First-principles data

1. TlF (space group Pm-3m): DFT (LDA) conduction-band effective mass 0.17 m0
2. ordered In0.75Ga0.25S (space group Pm), using the In3GaSe4 cell parameters: r2SCAN+D3(BJ) average nearest-neighbor distance 2.489 Å, mean distance between the sulfur site and the 3 closest atoms 2.523 Å
3. Ga3Al3P5As (space group P3m1), ε_biax = +1% in the (0001) plane, all other strains zero: RPBE hole effective mass (harmonic mean over directions) 0.310 m0, strain energy 2.396 meV per atom, mean in-plane stress σ∥ (positive = tensile) 1.770 GPa
4. HfSSe, 2D sheet, under an in-plane biaxial strain of +2%: HSE06@PBE computed band gap 1.91 eV